formula & symmetry & system & functional & remark & result \\
\hline
amorphous oxide with a metal composition of In:Ga:Zn = 3:2:1 & - & Zn atom (bonded to 5 O at 2.00 to 2.28 Å), defect-free, quenched sample 5 & LAK on r2SCAN geometries & such values missed their lab check; a learned potential made the glass & electric quadrupole interaction constant C_Q(⁶⁷Zn) 22.7 MHz \\
FeCl2(10-14) & - & reaction Fe(CH3)* + Cl* → Fe vacancy + FeCl(CH3)(g) at a top Fe atom (originally bonded to 5 Cl), 1.50 nm² cell & rev-vdW-DF2//r2SCAN+rVV10 & not checked against measurements; includes a rearrangement of the surface; its electronic state is in doubt; the vacancy's form may be peculiar to r2SCAN+rVV10 & energy cost of releasing the etch product from the surface into the gas phase 1.10 eV \\
wurtzite GaN & P63mc & Ca–Mn defect pair (CaGa–MnGa), net spin 3 μB at charge 0 and 4 μB at charge -1 & r2SCAN & such energies were too low in their lab check & vertical luminescence energy for conduction-band electron capture, initial defect charge 0 0.48 eV; vertical photoionization energy for electron emission from charge state -1 1.65 eV; classical (Franck-Condon) emission energy for radiative hole capture at charge -1 0.72 eV; Franck-Condon photoionization energy for hole release from charge 0 1.89 eV \\
gaseous Nb(NH2)3 & - & name: triamidoniobium & binary-encounter-Bethe (BEB) theory on G0W0 levels//ωB97X-D3(BJ) & not checked against measurements & rate coefficient for ionization by electron impact (Maxwell–Boltzmann distribution, k_BT_e = 2 eV) 1.5e-15 m³/s; rate coefficient for ionization by electron impact (Maxwell–Boltzmann distribution, k_BT_e = 3 eV) 7.6e-15 m³/s; rate coefficient for ionization by electron impact (Maxwell–Boltzmann distribution, k_BT_e = 5 eV) 3.4e-14 m³/s; rate coefficient for ionization by electron impact (Maxwell–Boltzmann distribution, k_BT_e = 10 eV) 1.3e-13 m³/s \\
beta-N4Si3 & - & Ge–Ge defect pair (GeSi–GeSi), charge -1, spin 1/2, about C1 symmetry, nucleus: Si with 4 N at 1.73 to 1.74 Å, 4.51 Å from the atom with the most spin & DD-PBE0 on HSE06 geometries & this charge is never the stable one & site spin magnetisation (Voronoi-cell integration) 0.005 electrons \\
indium zinc oxide (amorphous, 1 In per 2 Zn) & - & Zn atom (bonded to 4 O; 3.90 Å from the defect) at interstitial H (charge +1; as a hydroxyl; nearest metals Zn at 2.4 Å, Zn at 2.5 Å, Zn at 2.6 Å, In at 2.7 Å and Zn at 3.0 Å) & LAK on r2SCAN geometries & such values missed their lab check; a learned potential made the glass & electric quadrupole interaction constant C_Q(⁶⁷Zn) 16.6 MHz \\
solid SrF2 & Fm-3m & etch reaction SrF2(s) + 2 HI(g) → SrI2(g) + 2 HF(g) & rev-vdW-DF2//r2SCAN+rVV10 & only r2SCAN+rVV10 has a lab check's verdict & overall reaction energy per atom removed 3.72 eV \\
clean Ru(0001) surface & - & band of the rock of CH2 bonded to C and two Ru (mixed with the twist of CH2 bonded to C and two Ru; wag of CH2 bonded to C and two Ru; the 2nd highest in wavenumber of 3 such; one mode per cell) at the reacting site after the step Et* → CH2=CH2* + H* (earlier: Et is adsorbed alone), 1.0 nm² cell & rev-vdW-DF2 & not checked against measurements; the product may have lower forms & IR intensity per cell from the dynamic dipole normal to the surface 0.0 km/mol \\
CdTe & F-43m & in shear on (110) along [1-10], other stresses relaxed & RPBE & - & true shear stress τ at γ = 42% 2.54 GPa; true shear stress τ at γ = 45.5% 2.73 GPa \\
the reaction Al(C2H5)Br2* → AlBr2* + C2H5* on Al-terminated D023-ZrAl3(110) & - & - & r2SCAN+rVV10//rev-vdW-DF2 & the same calculation in rev-vdW-DF2 missed its lab check; the saddle is mainly another motion than the bond's breaking & forward barrier Ea,fwd, referenced to the adsorbed reactant 0.30 eV; apparent activation barrier, referenced to the gas-phase reactant -1.90 eV \\
splitting of surface-bound BH into adsorbed boron and hydrogen atoms on Pt(111) & - & - & rev-vdW-DF2 & not checked against measurements & reaction energy E_rxn, non-interacting separate adsorbates 0.28 eV \\
(2×1)-reconstructed Ge(100) surface with one Ge–OH and one Ge–H per dimer, all Ge–OH on the same side of the row & - & C atom (in C4H12NSi; bonded to 2 H, N and C; one of 2 alike) of the adsorbed product of the step O-H* + SiH2(NEt2)2 → O-SiH2(NEt2)* + HNEt2, coverage 0.78 per nm² & PBEsol ΔSCF on r2SCAN+rVV10 geometries & its lab check passed, but had no case like this; the product may have lower forms & binding energy Eb of the carbon 1s level with respect to the vacuum level of the surface without adsorbates (calibrated to one measured line) 290.49 eV \\
uncharged aqueous species [Ge(C6H4NO2)(OH)3(H2O)] & - & distorted octahedral, singlet, ligand bound by 1 carboxyl O and 1 ring N; ligand, in any protonation state: picolinate & ωB97M-V/SMD//B3LYP-D4 with no outer waters & - & energy of the highest occupied molecular orbital -10.296 eV; orbital energy of the possibly diffuse LUMO -0.148 eV; continuum solvation energy -119.5 kJ mol⁻¹; molecular electric dipole moment 11.61 D \\
NZr & Fm-3m & vacancy-mediated Hf diffusion, on Zr's site, paired with a vacancy of Zr, rich limits set by the pure elements or spontaneous vacancies, ignoring other compounds & optB86b-vdW on r2SCAN geometries & the same calculation in r2SCAN missed its lab check; diffusion in real samples may be far faster & activation energy of diffusion with equilibrium vacancies, Zr-rich 7.35 eV; activation energy of diffusion with equilibrium vacancies, N-rich 4.53 eV \\
cubic AsGa & - & C–vacancy defect pair (CAs–VGa), net spin 0 μB at charge 0 and 1 μB at charge -1, in a metastable form at charge -1 & HISS & the same atoms are lower as another defect; the pair isn't bound at some charges; this method missed its lab check & acceptor ionization energy (0/1-) 1.37 eV; acceptor level (0/1-) below Ec 0.35 eV \\
α-quartz SiO2 & P3221 & interstitial F, net spin 0 μB at charge +1 and 1 μB at charge 0, in a metastable form at charge +1 & HISS & the same atoms are lower as another defect; one vibration describes it poorly; such values missed their lab check & ħΩ (charge +1, +1/0 configuration coordinate) 45 meV; Huang–Rhys factor S for relaxation in charge state 0 from the geometry of charge state +1 220; ħΩ (charge 0, +1/0 configuration coordinate) 27 meV; emission linewidth at 0 K for electron capture by the +1 charge state 1.18 eV \\